Simulation summary

Ag4P3Se4 (space group P-1) by r2SCAN shifted to the HSE06 gap → refractive index for 589 nm light polarised at an angle of 33° to the a-axis 3.17, refractive index at 589 nm in a direction 16° from the b axis 3.22, refractive index (589 nm, 46° from c) 3.48